tin-doped α-Ga2O3 (R-3c), 6.25% Ga-site substitution, 2.6×10²¹ cm⁻³, periodic array of neutral dopants, at the undoped r2SCAN lattice, no spin-orbit coupling by TASK on r2SCAN geometries (remark: the same calculation in HSE06 missed its lab check) => Drude effective mass in the c direction of the dopant-free host with the same number of electrons in rigid bands 0.567 m₀, optical effective mass normal to c of the undoped host at the same electron density in the rigid-band approximation 0.526 m₀
C_P-doped InAlP2 (P-4m2) at 3.12% site fraction, 6.8×10²⁰ C/cm³, ordered alloy, periodic array of neutral dopants, at the undoped r2SCAN lattice, no spin-orbit coupling by DFT-r2SCAN (remark: the same calculation in HSE06 missed its lab check) => optical effective mass along c of the undoped host in the rigid-band approximation at the same hole concentration 0.747 m₀, optical effective mass perpendicular to the c axis of the undoped host in the rigid-band approximation at the same hole concentration 0.625 m₀
γ-InSe (R3m) with Cd on 6.25% of the In sites (1.1×10²¹ cm⁻³), bulk layered crystal, periodic array of neutral dopants, site beside 3 Se and 1 In (in its layer's lower half, along z), at the undoped r2SCAN+rVV10 lattice, site symmetry 3m, no spin-orbit coupling by LAK on r2SCAN+rVV10 geometries (remark: the same calculation in HSE06 missed its lab check; another form is close in energy, and other methods may prefer it) => optical effective mass along c of the undoped host in the rigid-band approximation at the same hole concentration 0.335 m₀, optical effective mass perpendicular to the c axis of the undoped host in the rigid-band approximation at the same hole concentration 1.39 m₀
HfS2 (P-3m1) with N on 1.04% of the S sites (3.1×10²⁰ cm⁻³), bulk layered crystal, periodic array of neutral dopants, at the undoped r2SCAN+rVV10 lattice, no spin-orbit coupling by r2SCAN on r2SCAN+rVV10 geometries (remark: the same calculation in HSE06 missed its lab check) => optical effective mass along c of the undoped host in the rigid-band approximation at the same hole concentration 0.353 m₀, optical effective mass perpendicular to the c axis of the undoped host in the rigid-band approximation at the same hole concentration 2.38 m₀
Cl-doped γ-InSe (space group R3m), 2% Cl on the Se sublattice, 3.4×10²⁰ cm⁻³, bulk layered crystal, periodic array of neutral dopants, site beside 3 In (in its layer's upper half, along z), at the undoped r2SCAN+rVV10 lattice, no spin-orbit coupling by r2SCAN on r2SCAN+rVV10 geometries (remark: the same calculation in HSE06 missed its lab check) => Drude effective mass in the c direction of the dopant-free host with the same number of electrons in rigid bands 0.295 m₀, optical effective mass normal to c of the undoped host at the same electron density in the rigid-band approximation 0.325 m₀
InGaZnO4:Ce (R3m, 11.1% substitution on the Zn site, [Ce] = 1.4×10²¹ cm⁻³), crystal with Ga and Zn in separate layers, periodic array of neutral dopants, at the undoped r2SCAN lattice, no spin-orbit coupling by DFT-r2SCAN (remark: the same calculation in HSE06 missed its lab check) => Drude effective mass in the c direction of the dopant-free host with the same number of electrons in rigid bands 0.519 m₀, optical effective mass normal to c of the undoped host at the same electron density in the rigid-band approximation 0.444 m₀
2H-WSe2 (P63/mmc) containing 2.0×10²¹ cm⁻³ substitutional Br_Se defects (6.25% of Se sites), bulk layered crystal, periodic array of neutral dopants, at the undoped r2SCAN+rVV10 lattice, no spin-orbit coupling by LAK on r2SCAN+rVV10 geometries (remark: the same calculation in HSE06 missed its lab check) => Drude effective mass in the c direction of the dopant-free host with the same number of electrons in rigid bands 0.593 m₀, optical effective mass normal to c of the undoped host at the same electron density in the rigid-band approximation 0.649 m₀
substitutionally Mo-doped Zn2SnO4 (P4122) (6.25% of Zn sites, 1.5×10²¹ cm⁻³), periodic array of neutral dopants, site beside 6 O, at the undoped r2SCAN lattice, no spin-orbit coupling by LAK on r2SCAN geometries (remark: the same calculation in HSE06 missed its lab check) => Drude effective mass in the c direction of the dopant-free host with the same number of electrons in rigid bands 0.460 m₀, optical effective mass normal to c of the undoped host at the same electron density in the rigid-band approximation 0.470 m₀
InN (P63mc) with Te on 6.25% of the N sites (2.0×10²¹ cm⁻³), periodic array of neutral dopants, at the undoped r2SCAN lattice, no spin-orbit coupling by TASK on r2SCAN geometries (remark: the same calculation in HSE06 missed its lab check) => Drude effective mass in the c direction of the dopant-free host with the same number of electrons in rigid bands 0.498 m₀, optical effective mass normal to c of the undoped host at the same electron density in the rigid-band approximation 0.539 m₀
2H-MoSe2 (P63/mmc) with Zr on 4.17% of the Mo sites (6.7×10²⁰ cm⁻³), bulk layered crystal, periodic array of neutral dopants, at the undoped r2SCAN+rVV10 lattice, no spin-orbit coupling by LAK on r2SCAN+rVV10 geometries (remark: the same calculation in HSE06 missed its lab check) => optical effective mass along c of the undoped host in the rigid-band approximation at the same hole concentration 1.30 m₀, optical effective mass perpendicular to the c axis of the undoped host in the rigid-band approximation at the same hole concentration 0.884 m₀